Calculations on Sc<sub>3</sub>CaSiAs (P4/nmm) with DFT (r2SCAN) (remark: the magnetic order is undecided) yield a net magnetic moment of 0.23 μB/atom.
Calculations on NbYBa<sub>2</sub>O<sub>6</sub> (Fm-3m) with DFT (r2SCAN) yield a net magnetic moment of 0.00 μB/atom.
Calculations on Cd4(SH)S3Cl (P21/m) with HSE06+D3 yield a net magnetic moment of 0.00 μB/atom.
With r2SCAN+rVV10, we obtain for Nb<sub>2</sub>Sr<sub>2</sub>O<sub>7</sub> (P4<sub>1</sub>2<sub>1</sub>2) a net magnetic moment of 0.00 μB/atom.
Calculations on Mg<sub>8</sub>Th<sub>6</sub>Na<sub>2</sub>RbP<sub>8</sub>N<sub>6</sub>H (I4/mmm) with DFT (r2SCAN) yield a net magnetic moment of 0.00 μB/atom.
With DFT (r2SCAN), we obtain for AlPt<sub>6</sub>Co<sub>3</sub>Nb<sub>20</sub> (P2/m) (remark: the magnetic order is undecided) a net magnetic moment of 0.00 μB/atom.
With DFT (r2SCAN), we obtain for Ir2Pt (P-3m1) a net magnetic moment of 0.00 μB/atom.
Calculations on MnVP (P-62m) with r2SCAN+rVV10 yield a net magnetic moment of 0.24 μB/atom.
Calculations on Hf3SnO8 (C2/c) with DFT (r2SCAN) yield a net magnetic moment of 0.00 μB/atom.
Calculations on Sn<sub>2</sub>Ni<sub>20</sub>VB<sub>6</sub> (Fm-3m) with DFT (r2SCAN) yield a net magnetic moment of 0.03 μB/atom.
With r2SCAN+U, we obtain for Zn2VF6 (P42/mnm) (remark: the magnetic order is undecided) a net magnetic moment of 0.33 μB/atom.
With DFT (r2SCAN), we obtain for Hf<sub>6</sub>CN<sub>2</sub> (P-31m) a net magnetic moment of 0.00 μB/atom.
With DFT (r2SCAN), we obtain for Ru<sub>2</sub>TiSc<sub>2</sub>BaGe (P4/nmm) a net magnetic moment of 0.00 μB/atom.
Calculations on Hg4TeS3 (Pmn21) with r2SCAN+rVV10 yield a net magnetic moment of 0.00 μB/atom.
With DFT (r2SCAN), we obtain for Ga<sub>3</sub>FeZn<sub>8</sub>O<sub>9</sub>N<sub>3</sub> (P1) a net magnetic moment of 0.00 μB/atom.
With DFT (r2SCAN), we obtain for Ti8Ru13Ge7 (R3m) (remark: the magnetic order is undecided) a net magnetic moment of 0.08 μB/atom.
With r2SCAN+rVV10, we obtain for BeCd<sub>4</sub>S<sub>5</sub> (I-4) a net magnetic moment of 0.00 μB/atom.
With DFT (r2SCAN), we obtain for Hf<sub>11</sub>N<sub>12</sub> (R-3m) a net magnetic moment of 0.00 μB/atom.
Calculations on Mg<sub>3</sub>YCa<sub>3</sub>LiS<sub>8</sub> (R-3m) with DFT-PBEsol yield a net magnetic moment of 0.00 μB/atom.
Calculations on Ba4As2Se (I-42d) with r2SCANh yield a net magnetic moment of 0.00 μB/atom.
Calculations on Mg2TiO4 (P4122) with DFT-PBEsol yield a net magnetic moment of 0.00 μB/atom.
With hybrid DFT (HSE06), we obtain for BiAgOTe (P4/nmm) a net magnetic moment of 0.00 μB/atom.
Calculations on CuLuTeSe (P3m1) with DFT (r2SCAN) yield a net magnetic moment of 0.00 μB/atom.
Calculations on arsenopyrite-type RuSbS with r2SCAN+rVV10 yield a net magnetic moment of 0.00 μB/atom.